DFT results

crystal  symmetry  functional  theoretical smallest direct gap [eV]
Li3TcO5  P4/nmm  r2SCAN  1.72
Rb2Mn3Se4  Ibam  HSE06  3.33
NiMn2WO6  R3  PBE  0.79
FeCrO4F  C2/c  r2SCAN+U  2.39